## Sn5GeSi3C [Cm, No. 8], under 0.5 GPa
GGA-PBEsol results
theoretical band gap: 0.00 eV

## Y6SbAs3Se2 [C2, No. 5]
HSE12s results
theoretical band gap: 0.00 eV